Computed values

compound, space group, system, theory, theoretical electronic band gap [eV], experiment
MgGeSn2O6, R3, -, DFT (r2SCAN), 2.37, -
Nb2ZrTiO8, I4/mmm, -, WC, 0.00, -
InGaZnO4, Cm, -, LAK, 1.96, InGaZnO4 (phase not stated): band gap 3.4 eV
TaMoTeSe3, -, 2D sheet, WC, 0.00, -
cubic InN, -, "(110) surface plane, 7.1 Å thick film", DFT-PBE, 0.61, "bulk InN (zincblende, F-43m): band gap 0.61 eV (direct)"
GaAlSb2, R3m, -, HSE06@PBE, 0.64, -
TeSe, P4/mmm, "(110) surface plane, 8.6 Å thick film", DFT-PBEsol, 0.00, "bulk Se0.5Te0.5 (alloy, P3121): optical gap 0.75 eV (approximate, nominal composition, optical absorption)"
zinc-blende CdSe, -, "(110) surface plane, 12.9 Å thick film", MS2, 1.48, "bulk CdSe (zincblende, F-43m): band gap 1.7 eV (300 K)"
ZrCl4, P2/c, -, DFT (r2SCAN), 4.03, -
GeBiSbTe4, R3m, "2D sheet, layer count 1", HSE06@PBE, 1.23, "bulk GeBiSbTe4 (trigonal, R-3m): band gap 0.2 eV"
Sr2PdO3, Immm, "(001) surface plane, 6.4 Å thick film", HSE06@PBE, 2.04, -
ScGaAl2N4, Cm, -, DFT-PBE, 2.91, -
HfZrO4, Pmmn, "(100) surface, 3.5 Å film", HSE06@PBE, 5.49, -
HfPtSe4, -, 2D sheet, hybrid DFT (HSE06), 1.28, -
YScAlN3, Imm2, -, DFT-PBE, 0.60, -
ZrSi4GeN8, I-4, -, HSE06@PBE, 3.62, -